Calculated properties

crystal	case	method	work function [eV]	experimental value
hexagonal close-packed nickel	(0001) slab, 10.0 Å thick film	DFT-r2SCAN	5.05	Ni (Fm-3m): work function = 5.2 eV